{"compound": "GeTe", "space_group": "Ibam, no. 72", "method": "LDA", "remark": "doubtful: it includes the strain energy of another functional's geometry", "energy relative to the rocksalt structure [meV/atom]": 176.5}
{"compound": "h-MgO", "space_group": "P63/mmc", "method": "SevenNet-l3i5 (machine-learned potential)", "energy relative to the rocksalt structure [meV/atom]": 39.94}